CCSD(T)//ωB97X-D3(BJ) run on the gas-phase dissociative electron attachment e⁻ + AlMeBr2 → AlMeBr + Br⁻ (remark: not checked against measurements) finished: thermochemical threshold at 0 K = 1.11 eV
ωB97M-V//ωB97X-D3(BJ) run on the gas-phase dissociative ionization e⁻ + Nb(vinyl)F4 → NbF4⁺ + C2H3 + 2 e⁻ (remark: not checked against measurements) finished: thermochemical threshold at 0 K = 10.92 eV
B2GP-PLYP-D3(BJ)//ωB97X-D3(BJ) run on gas-phase ion-pair formation e⁻ + InMe2(iPr) → InMe(iPr)⁺ + CH3⁻ + e⁻ (remark: not checked against measurements) finished: thermochemical threshold at 0 K = 8.28 eV
PBE0-D3(BJ)//ωB97X-D3(BJ) run on gas-phase dissociative ionization e⁻ + As(SiMe3)Cl2 → AsCl2⁺ + SiMe3 + 2 e⁻ (remark: not checked against measurements) finished: thermochemical threshold at 0 K = 11.36 eV
r²SCAN-D4//ωB97X-D3(BJ) run on the gas-phase dissociative ionization e⁻ + Rh(CO)(N2) → Rh(CO) + N2⁺ + 2 e⁻ (remark: not checked against measurements) finished: thermochemical threshold at 0 K = 16.56 eV
PBE0-D3(BJ)//ωB97X-D3(BJ) run on gas-phase dissociative electron attachment e⁻ + B(vinyl)3 → B(vinyl)2⁻ + C2H3 (remark: not checked against measurements) finished: thermochemical threshold at 0 K = 3.76 eV
CCSD(T)//ωB97X-D3(BJ) run on the gas-phase dissociative ionization e⁻ + MnMe(CO) → Mn(CO)⁺ + CH3 + 2 e⁻ (remark: not checked against measurements; spin-contaminated; a structure keeps a stray imaginary mode) finished: thermochemical threshold at 0 K = 8.79 eV
CCSD(T)//ωB97X-D3(BJ) run on the gas-phase dissociative ionization e⁻ + BF(NH2) → B(NH2)⁺ + F + 2 e⁻ (remark: not checked against measurements) finished: thermochemical threshold at 0 K = 14.54 eV
ωB97M-V//ωB97X-D3(BJ) run on the gas-phase dissociative ionization e⁻ + MgMe(OH) → MgMe + OH⁺ + 2 e⁻ (remark: not checked against measurements) finished: thermochemical threshold at 0 K = 17.75 eV
B2GP-PLYP-D3(BJ)//ωB97X-D3(BJ) run on gas-phase dissociative ionization e⁻ + Ga(SMe)3 → Ga(SMe)2⁺ + SMe + 2 e⁻ (remark: not checked against measurements) finished: thermochemical threshold at 0 K = 10.02 eV
r²SCAN-D4//ωB97X-D3(BJ) run on gas-phase dissociative electron attachment e⁻ + GaMe2(OMe) → GaMe(OMe)⁻ + CH3 (remark: not checked against measurements) finished: thermochemical threshold at 0 K = 1.57 eV
B2GP-PLYP-D3(BJ)//ωB97X-D3(BJ) run on gas-phase dissociative electron attachment e⁻ + SiCl3(NEt2) → SiCl3⁻ + NEt2 (remark: not checked against measurements) finished: thermochemical threshold at 0 K = 1.33 eV
B2GP-PLYP-D3(BJ)//ωB97X-D3(BJ) run on CrBr3 + O⁻ channel of DEA to gaseous CrOBr3 (remark: not checked against measurements; spin-contaminated) finished: thermochemical threshold at 0 K = 2.68 eV
B2GP-PLYP-D3(BJ)//ωB97X-D3(BJ) run on gas-phase ion-pair formation e⁻ + Ga(OMe) → Ga⁺ + OCH3⁻ + e⁻ (remark: not checked against measurements) finished: thermochemical threshold at 0 K = 8.60 eV
r²SCAN-D4//ωB97X-D3(BJ) run on electron ionization of gaseous TaCl5(OH2) with neutral loss of TaCl5 to leave H2O⁺ and 2 free electrons (remark: not checked against measurements) finished: thermochemical threshold at 0 K = 13.07 eV
CCSD(T)//ωB97X-D3(BJ) run on the gas-phase dissociative electron attachment e⁻ + SbO → Sb⁻ + O (remark: not checked against measurements) finished: thermochemical threshold at 0 K = 3.17 eV